Simulation summary

[TASK] a Ga vacancy near the interface of SiO2 on GaN(1-100), 6.2 Å into the GaN from interface 2, at a site bonded to 4 N (remark: one site in one model; a metastable level in HSE06; a broken-symmetry spin state; the same calculation in HSE06 missed its lab check): transition level above valence band of GaN (+1/0) = 0.08 eV